formula & system & theory & remark & energy of the -1/-2 charge transition level above the valence-band maximum of silicon [eV] \\
\hline
an N vacancy with added Cl near the interface of Si3N4 on Si(001) & 0.1 Å into the Si from interface 1 & DFT-r2SCAN & one site in one model; one charge is only metastable; includes a wider rearrangement of the stack; the same calculation in HSE06 missed its lab check & 1.19 \\